Simulation summary

Calculations on gaseous FeH2(CO)2 (name: dicarbonyldihydridoiron) with PBE0-D3(BJ)//ωB97X-D3(BJ) (remark: not checked against measurements) yield an IP_vert of 9.00 eV, an IP_ad (cation rearranges during geometry optimization) of 6.57 eV, an EA (vertical) of 1.10 eV, an adiabatic electron affinity (EA_a) of 1.60 eV and a vertical electron detachment energy of the anion of 2.30 eV.

Calculations on Si-Si bond cleavage in SiH(SiH3)2-SiH3 (a cluster model of silicon) by NH2O⁻ in aqueous solution (3 additional explicit water molecules, 1 M etchant, associative mechanism) with ωB97M-V/SMD//B3LYP-D4 (remark: this method missed its lab check) yield an electronic energy ΔE of the prereaction complex referenced to the free reactants of -37.3 kJ/mol, an electronic energy of the first transition state (Si-O bond formation) relative to the separated reactants of -32.1 kJ/mol, an electronic energy of adduct IM1 with respect to the separated reactants of -47.8 kJ/mol, an electronic energy of the bond-cleaved second intermediate (new substituent at the center) measured from the reactants at infinite separation of -7.7 kJ/mol, an electronic energy of the third transition state relative to the separated reactants (Si-O forms and H transfer) of 17.1 kJ/mol and an electronic energy of the post-reactive complex measured from the reactants at infinite separation of -110.3 kJ/mol.

Calculations on the Si(OH)2F-H + CH3CO3H reaction (Si–H oxidation, aqueous) (stepwise oxidative pathway, 1 M etchant, 3 added explicit waters) with PBE0-D3(BJ)/SMD//B3LYP-D4 (remark: this method missed its lab check; the change with temperature is unreliable) yield a log₁₀(k_TST/s⁻¹) per bond (80 °C, [etchant] = 1 M) of 0.7.

Calculations on the reaction AlH(CH3)2F* + TaF4* → Al(CH3)2F* + TaHF4* on Al-terminated Al3Ta(110) with harmonic transition-state theory on RPBE//rev-vdW-DF2 (remark: no saddle, as the path falls straight to the products) yield a log10 of the site-normalized forward rate constant in s⁻¹ at unit coverages, 200 °C of 4.7, a log10 of the site-normalized forward rate constant in s⁻¹ at unit coverages, 300 °C of 5.9, a log10 of the site-normalized forward rate constant in s⁻¹ at unit coverages, 400 °C of 6.7 and a log10 of the reverse rate coefficient in s⁻¹ per surface site at 300 °C, for unit coverages of the reacting species of 9.8.